Calculated properties

B3LYP-D4/C-PCM with no outer waters gives [Fe(C2H4NO2)(H2O)4]2+ (solvent: water) (octahedral, sextet, ligand bound by 1 O on N and 1 carbonyl O, protonated at amide N; ligand, in any protonation state: acetohydroxamate) a bond length from Fe to the ligand's O on N of 1.955 Å, a bond length from Fe to the ligand's carbonyl O of 2.067 Å, a shortest bond length from Fe to water of 2.081 Å and a longest bond length from Fe to water of 2.097 Å.